{"formula": "SrAg2Si2", "sg": "No. 139", "case": "+2% (001) biaxial strain", "xc": "DFT (r2SCAN)", "density of states N(E) averaged over approximately E_F ± 0.2 eV [states/eV per atom]": 0.310, "strain energy [meV/atom]": 5.496, "average in-plane stress (tensile positive) [GPa]": 2.182}